* GaAl3PAs3 (Cm), -1% biaxial strain in the (010) plane: PBEsol min. optical phonon freq. at Γ (imag. as negative) 65.37 cm-1, orientationally averaged electronic relative permittivity ε_r,∞ 9.918, long-wavelength index of refraction (isotropic average) 3.149